First-principles data

formula	symmetry	functional	result
Sr₂Al₇Si	P4̄m2	r2SCAN meta-GGA	NN Al–Al separation 2.62 Å; shortest Al–Si bond length 2.62 Å; shortest Sr–Al bond length 3.44 Å
C₁₃H₁₄ClN₅	P1̄	r2SCAN+rVV10	shortest C–H bond length 1.08 Å; shortest C–N bond length 1.31 Å; shortest C–Cl bond length 1.74 Å
SrNiRhSn₂	P4/nmm	r2SCAN meta-GGA	shortest Ni–Sn bond length 2.60 Å; shortest Rh–Sn bond length 2.63 Å; shortest Sr–Sn bond length 3.40 Å
Ba₂SiS	Cmcm	r2SCAN+rVV10	NN Si–Si separation 2.54 Å; shortest Ba–S bond length 3.12 Å
Mg₂Co₃Ga₅	C2/c	r2SCAN meta-GGA	shortest Co–Ga bond length 2.32 Å; shortest Mg–Co bond length 2.62 Å
HfWSi	Pnma	r2SCAN meta-GGA	shortest W–Si bond length 2.51 Å; shortest Hf–Si bond length 2.71 Å
C₁₀H₁₂F₆O₆	P2₁	r2SCAN+rVV10	shortest H–O bond length 0.97 Å; shortest C–H bond length 1.09 Å; shortest C–O bond length 1.21 Å; shortest C–F bond length 1.34 Å
V2Sb	I4/mmm	r2SCAN meta-GGA	NN V–V separation 2.64 Å; shortest V–Sb bond length 2.81 Å
C₁₃H₂₀N₂O₅	C2/c	r2SCAN+rVV10	shortest H–N bond length 1.02 Å; shortest C–H bond length 1.08 Å; shortest C–O bond length 1.22 Å; NN C–C separation 1.33 Å
Th₅Sn₄	P6₃/mcm	r2SCAN meta-GGA	shortest Th–Sn bond length 3.16 Å; NN Th–Th separation 3.29 Å
KHfSe2F	P21/m	r2SCAN+rVV10	shortest Hf–F bond length 1.97 Å; shortest K–F bond length 2.57 Å; shortest Hf–Se bond length 2.62 Å
PtTe2	R-3m	r2SCAN+rVV10	shortest Pt–Te bond length 2.69 Å